Calculations on the reaction AlFI2* → AlI2* + F* on Al/Rh-terminated RhAl(110) with rev-vdW-DF2 (remark: this method puts whole depositions too far uphill; a bond is so stretched that an adsorbate may be little more than its pieces; a pose with a barely broken bond is lower) yield a ΔE$_{rxn}$ (species adsorbed separately) of 1.29 eV. With DD-r²SCAN, we obtain for an As antisite on the B site in cubic boron arsenide (lowest-energy structure taken separately for each charge) (remark: not checked against measurements) a diagonal component of the isotropic elastic dipole tensor, P$_{11}$ = P$_{22}$ = P$_{33}$ (charge state +1, E$_{F}$ at VBM, positive for lattice expansion) of 16.1 eV. Calculations on adsorbed MoCl$_{5}$ on clean Cu$_{2}$O(111) (coverage 0.81 per nm², reacted: split into MoOCl3 (with O from the surface, on Cu and O) and 2 × Cl (on Cu), 2 Mo-Cl bonds opened) with RPBE-D3//r²SCAN+rVV10 (remark: not checked against measurements; the surface is metastable, as it has a lower form; other products may be lower) yield an energy of reactive adsorption from the gas phase, negative for exothermic adsorption of -5.39 eV. Calculations on the reaction GaH(g) + NH2* → NH(GaH2)* (insertion in a surface bond) at a surface Ga atom on otherwise H-terminated GaN(0001) (three out of four top-layer atoms carry H, as does an Ga next to the site, 1.05 nm² simulation cell) with transition-state theory on rev-vdW-DF2//r²SCAN+rVV10 (remark: not checked against measurements; the surface rearranged as it relaxed) yield a log10 of the rate in s⁻¹ per unoccupied site for gas-phase reactant at 1 Torr crossing the barrier at 900 °C of 2.9, a log10 of the rate in s⁻¹ per unoccupied site for gas-phase reactant at 1 Torr crossing the barrier at 1100 °C of 2.9, a log10(k/s⁻¹) from the adsorbed state at 700 °C of 0.7, a log10(k/s⁻¹) from the adsorbed state at 900 °C of 2.9 and a log10(k/s⁻¹) from the adsorbed state at 1100 °C of 4.4.